{"formula": "ZrVO4", "sg": "P2/c", "xc": "r2SCAN+U", "average volume per atom [Å³/atom]": 10.4}
{"formula": "sulvanite-type copper vanadium selenide", "case": "v_V", "xc": "HSE06 hybrid DFT", "remark": "further charges may be stable", "(-1/0) acceptor level above the valence band [eV]": 0.50, "(-1/0) acceptor level below the conduction band [eV]": 1.23, "(-2/-1) double acceptor level above the valence band [eV]": 1.02, "(-2/-1) double acceptor level below the conduction band [eV]": 0.71, "(-3/-2) triple acceptor level above the valence band [eV]": 1.62, "(-3/-2) triple acceptor level below the conduction band [eV]": 0.11}
{"formula": "rubidium nickel tribromide", "sg": "P6_3/mmc", "case": "(21-30) surface plane, terminated by half a plane of Ni over 2 Br, from the bulk band edges", "xc": "HSE06 hybrid DFT", "CBM depth below vacuum [eV]": 3.26}
{"formula": "ε-bismuth(III) oxide", "case": "H_i, in the growth regime where the defect forms most readily", "xc": "r2SCAN with HSE06 band edges", "E_f(q = +1, EF = E_VBM) [eV]": -1.42, "E_f(q = -1, EF = E_VBM) [eV]": 4.05}
{"formula": "SrMg2P2", "sg": "P-3m1", "case": "(10-12) surface, ending in P over Mg", "xc": "r2SCAN meta-GGA", "surface energy σ [J/m²]": 0.87}
{"formula": "AgAlSiSe4", "sg": "I-4", "case": "Se vacancy, in the growth that favours it most", "xc": "r2SCAN+rVV10 with HSE06 band edges", "E_f(q = +2, EF = E_VBM) [eV]": 0.85, "E_f(q = +1, EF = E_VBM) [eV]": 1.83, "E_f(q = 0, EF = E_VBM) [eV]": 1.73, "E_f(q = -1, EF = E_VBM) [eV]": 3.55, "E_f(q = -2, EF = E_VBM) [eV]": 6.05}
{"formula": "LaRhAl6", "sg": "P4/mmm", "case": "(100) surface plane, terminated by 4 Al over LaRhAl2", "xc": "r2SCAN meta-GGA", "workfunction [eV]": 4.59}
{"formula": "HgGeSe", "sg": "P2_1/m", "case": "(101) surface plane, terminated by Hg over Ge and Se", "xc": "r2SCAN+rVV10", "surface energy σ [J/m²]": 0.41}
{"formula": "BaSn3O4", "sg": "P-62c", "case": "(11-20) surface, ending in half a plane of Sn over Sn, half a plane of O, O, half a plane of Sn and BaO, from the bulk band edges", "xc": "HSE06 hybrid DFT", "CBM depth below vacuum [eV]": 2.85}
{"formula": "Sr2MnWO6", "sg": "P2_1/c", "case": "(010) surface plane, terminated by O over O, from the bulk band edges", "xc": "r2SCAN+U", "CBM depth below vacuum [eV]": 3.03}
{"formula": "argyrodite Ag7PS6", "case": "V_S, position 4a, x/a = 0.97, y/b = 0.97, z/c = 0.97", "xc": "r2SCAN with HSE06 band edges", "(0/+2) transition level above the valence band [eV]": 0.60, "(0/+2) transition level below the conduction band [eV]": 1.36}
{"formula": "zirconium triselenide", "sg": "P2_1/m", "case": "As_Se, at (0.61, 0.25, 0.83), Wyckoff 2e, for the growth condition that minimizes the defect's E_f", "xc": "r2SCAN+rVV10 with HSE06 band edges", "formation energy with the Fermi level at midgap [eV]": 1.13}